{"formula": "ScMn6Sn6", "sg": "P6/mmm", "case": "dilute Se solute", "xc": "DFT-r2SCAN", "remark": "it replaces Sn", "enthalpy of solution at saturation [eV]": 1.55, "solute-induced volume change [Å³ per solute atom]": 4.0}
{"formula": "AlB2-type TiB2", "sg": "P6/mmm", "case": "dilute Y solute on Ti's site", "xc": "DFT-r2SCAN", "enthalpy of solution at saturation [eV]": 1.43, "solute-induced volume change [Å³ per solute atom]": 10.0, "strongest solute–vacancy binding energy among neighboring sites [eV]": 0.14}